Computed values

monoclinic Zr2FeSi2(0 1 0) surface (C2/m), 3.9 Å thick film by DFT-PBEsol → DOS within ~0.2 eV of E_F 1.035 states/eV per atom
ZrNbMn2 (Fm-3m), (110) surface, 8.7 Å film by DFT-PBEsol → DOS within ~0.2 eV of E_F 0.981 states/eV per atom, DOS spin polarization near E_F -43.86 %, maximum local spin moment 1.888 Bohr magnetons
hexagonal TaNi3(10-10) surface (P6_3/mmc), 8.8 Å thick film by optB86b-vdW → DOS within ~0.2 eV of E_F 0.483 states/eV per atom
hexagonal Nb2ZnAl3(10-10) surface (P6_3/mmc), 4.4 Å thick film by DFT-HSE06 → DOS within ~0.2 eV of E_F 0.817 states/eV per atom
tetragonal nickel selenide(1 0 1) surface (P4_2/mnm), 9.3 Å thick film by DFT-HSE06 → DOS within ~0.2 eV of E_F 0.470 states/eV per atom
MoNi2 (I4/mmm), (001) surface, 21.5 Å film by vdW-DF3-opt1 → DOS within ~0.2 eV of E_F 1.024 states/eV per atom
BaAg2Al (P63/mmc) by DFT-PBEsol → DOS within ~0.2 eV of E_F 0.546 states/eV per atom, G_Hill 20.60 GPa, Young's modulus (Voigt–Reuss–Hill average) 53.83 GPa, elastic stiffness constant C11 100.3 GPa, elastic stiffness constant C12 36.01 GPa, elastic stiffness constant C13 21.55 GPa
cubic HfAu2Zn(1 1 0) surface (Fm-3m), 4.6 Å thick film by r²SCAN+SOC (remark: doubtful) → DOS within ~0.2 eV of E_F 0.572 states/eV per atom
MnAl2Ge (Cmcm), (001) surface, 15.7 Å film by DFT (LDA) → DOS within ~0.2 eV of E_F 0.506 states/eV per atom, maximum local spin moment 0.058 Bohr magnetons
ZrCu2Zn (Fm-3m), (110) surface, 8.7 Å film by MS1 → DOS within ~0.2 eV of E_F 0.414 states/eV per atom
Hf2Zn2Ga (Cmmm), (110) surface, 8.0 Å film by DFT-PBEsol → DOS within ~0.2 eV of E_F 0.822 states/eV per atom
tetragonal Co2ZnAl3(1 0 1) surface (P4/mmm), 5.5 Å thick film by DFT (LDA) → DOS within ~0.2 eV of E_F 0.795 states/eV per atom, maximum local spin moment 0.000 Bohr magnetons